DFT results

Compound	Symmetry	Case	Theory	Result
MgNi3O7	R-3c	(0001) surface, no spin	r²SCAN	surface energy per unit area 0.3 J m-2
SnAs	Pnnm, no. 58	-	r2SCAN+rVV10	cell volume per atom 26 Å³/atom
Na4GaVO4	R-3m	-	r2SCAN, for the best-conducting or the mean polarisation	ħω_p of the lowest plasmon (most conductive polarisation or polarisation average) 2.34 eV
CaSeO₃	Pnma, no. 62	-	r2SCAN+rVV10	magnetization M 0.0 μB/atom